Calculated properties

Compound & Space group & System & Theory & Remark & Result \\
\hline
a-GaZnO (Ga:Zn = 1:5) & - & Zn atom (bonded to 4 O; 3.23 Å from the defect) at interstitial H (charge -1; as H on metal; nearest metals Zn at 1.6 Å, Zn at 1.8 Å, Zn at 3.1 Å, Zn at 3.2 Å and Ga at 3.3 Å) & r²SCAN & not checked against measurements; a learned potential made the glass; usually not the lowest form at this charge; without the cell's charged background, about 0.2 eV higher per unit of positive charge; with the core hole its sign may differ & initial-state Zn 1s binding-energy shift (relative to its element's mean in the defect-free film) 0.21 eV; initial-state Zn 1s binding-energy shift (relative to the same atom without the defect) 0.01 eV \\
amorphous In-Ga-Zn oxide (In:Ga:Zn = 4:2:3) & - & Zn atom (with a share of the trapped electrons; neighbours O at 1.91, 1.98 and 2.33 Å; nearest metal Ga at 2.50 Å; 1.72 Å from the defect) at an O vacancy (charge 0; the missing O was bonded to 1 In, 1 Ga and 2 Zn; nearest metals Ga at 1.5 Å, Zn at 1.7 Å, Zn at 2.1 Å, In at 2.4 Å and Zn at 3.4 Å) & r²SCAN & not checked against measurements; a learned potential made the glass; with the core hole its sign may differ & initial-state Zn 1s binding-energy shift (relative to its element's mean in the defect-free film) 0.93 eV; initial-state Zn 1s binding-energy shift (relative to the same atom without the defect) 0.41 eV \\
ruthenium & P6$_{3}$/mmc, #194 & H_i-O_i defect pair, supercell: 96 sites, separation: 4.86 Å, shared host neighbors: none, Ru neighbors: 6 for H, 4 for O & r²SCAN & not checked against measurements & binding energy (positive if they attract) -0.012 eV \\
diamond cubic Si & Fd-3m & Zn on Si's site next to interstitial Cr, charge +1, spin 3/2, about C3v symmetry, nucleus: Si with 4 Si at 2.34 to 2.35 Å, 4.9 Å from the atom with the most spin, mean of 3 alike & r2SCAN on HSE06 geometries & may be spin-contaminated; the isotropic part lacks core polarization & isotropic ²⁹Si hyperfine coupling a -7.56 MHz; axial ²⁹Si hyperfine coupling b (A∥ = a + 2b) -0.29 MHz \\
bare Co(0001) & - & surface Co atom (bonded to 9 Co, and to C and O of the adsorbate; 0.1 Å above the adsorbate-free surface's top heavy atom) beside intact adsorbed acetone, coverage 1.19 per nm² & RPBE ΔSCF on r2SCAN+rVV10 geometries & about the mean of a spin-split line & core-level Co 2p3/2 binding-energy shift (relative to the substrate's own line) -0.02 eV \\
gaseous GeMe3(SiMe3) & - & name: trimethyl(trimethylsilyl)germane & binary-encounter-Bethe (BEB) theory on G0W0 levels//ωB97X-D3(BJ) & this method missed its lab check & peak total electron-impact ionization cross section 27.3 Å² \\
a-InZnO (In:Zn = 1:1) & - & O atom (bonded to 1 In and 3 Zn; 2.90 Å from the defect) at an O vacancy (charge +2; the missing O was bonded to 1 In and 2 Zn; nearest metals Zn at 2.1 Å, Zn at 2.1 Å, In at 2.5 Å, In at 3.4 Å and Zn at 3.5 Å) & r²SCAN & such values missed their lab check; a learned potential made the glass & quadrupole coupling C_Q of ¹⁷O -2.37 MHz; field-gradient asymmetry η 0.55 \\
TiSi & Pnma & He trapped at a vacancy of Ti, He next to 7 Si and 6 Ti & PBEsol on rescaled r2SCAN geometries & not checked against measurements & binding energy of interstitial He to the vacancy (positive if they attract, without zero-point energy) 2.68 eV; binding energy of interstitial He to the vacancy (positive if they attract, with zero-point energy from r2SCAN) 2.67 eV \\
iridium oxide & P4$_{2}$/mnm, #136 & solute Rh atoms, Δμ$_{i}$ ≤ 0 and vacancy E$_{f}$ ≥ 0 as the only bounds on the rich limits, no limits from other compounds & optB86b-vdW on r2SCAN geometries & the same calculation in r2SCAN missed its lab check & equilibrium activation energy of diffusion by Ir vacancies, from its most stable site (Ir-rich) 7.44 eV; equilibrium activation energy of diffusion by Ir vacancies, from its most stable site (O-rich) 4.60 eV \\
4H-silicon carbide & P6$_{3}$mc, #186 & complex formed by a B atom occupying a C lattice site and an Al atom occupying a Si lattice site, ground-state configuration in each charge state & HSE & its two charges lie on unlike sites or axes; not checked against measurements & transition level above valence band (+4/0) 0.13 eV; pressure coefficient of the transition level's height above the valence band (+4/0) 12 meV/GPa; pressure coefficient of the transition level's depth below the conduction band (+4/0) -10 meV/GPa \\
SiO$_{2}$(101) (α-cristobalite, 4.9 single silanols/nm²) & - & band of the Si-O stretch of OH bonded to Si (mixed with the bend of OH bonded to Si; motion of the slab's own bonds; 8 modes per cell) at the reacting site before the step O-H* + HfI4 → O-HfI3* + HI, A$_{cell}$ = 1.6 nm² & r2SCAN+rVV10 & such values missed their lab check in r2SCAN+rVV10 & harmonic wavenumber (intensity-weighted mean) 919 cm-1; harmonic wavenumber with D in place of H 872 cm-1 \\
rutile magnesium fluoride & - & Fe interstitial & r²SCAN & - & Bader charge of the Fe atom (defect charge +3) 2.09 e; Bader charge of the Fe atom (defect charge +2) 1.54 e; Bader charge of the Fe atom (defect charge +1) 0.82 e \\
HCOOH adsorbed on Rh(111) precovered with 9.9 F per nm² & - & 1.01 nm² cell & rev-vdW-DF2 & this method missed its lab check on clean surfaces & adsorption energy (negative if bound) -1.44 eV \\
In-Ga-Zn oxide (amorphous, 3:1:1 metal atomic ratio) & - & O atom (bonded to 2 In and 2 Ga; to 2 In and 1 Ga without the defect; 3.38 Å from the defect) at interstitial H (charge -1; as a hydroxyl; nearest metals Ga at 2.5 Å, In at 2.7 Å, Ga at 2.7 Å, In at 2.9 Å and Ga at 3.1 Å) & r²SCAN & such values missed their lab check; a learned potential made the glass; it may ionize in a larger cell; metals trap two of the electrons, and in HSE06 such forms are almost never as stable as charge +1; includes a lasting rearrangement of the glass; the sign means little, as η is near 1 & quadrupole coupling C_Q of ¹⁷O 3.14 MHz; field-gradient asymmetry η 0.92 \\
a-GaZnO (Ga:Zn = 5:1) & - & O atom (of a hydroxyl; neighbours Ga at 1.83 Å (which has 4 O), Ga at 2.06 Å (5 O); H at 0.973 Å; 0.97 Å from the defect) at interstitial H (charge +1; as a hydroxyl; nearest metals Ga at 2.4 Å, Zn at 2.6 Å, Ga at 2.6 Å, Zn at 3.1 Å and Ga at 3.1 Å) & r²SCAN & such values missed their lab check; a learned potential made the glass; includes a lasting rearrangement of the glass; the sign means little, as η is near 1 & quadrupole coupling C_Q of ¹⁷O 6.75 MHz; field-gradient asymmetry η 0.95 \\
missing Si atom close to the HfO$_{2}$/Si(001) heterointerface & - & 0.3 Å into the Si from interface 2, the lower (001) face of Si against HfO2, at a site bonded to 2 O + 2 Si & HSE & one site in one model; one charge is only metastable; includes a wider rearrangement of the stack; this method missed its lab check; includes rebonding & vertical level above valence band of Si (charge -1 to 0) 0.77 eV; relaxation energy after the vertical transition (charge -1 to 0) 0.54 eV; mass-weighted displacement ΔQ between the charge states (0/-1) 20.7 amu^½ Å \\